## AlGaPd [I4mm, tetragonal], (100) facet, 6.7 Å film
PBEsol results
workfunction: 4.68 eV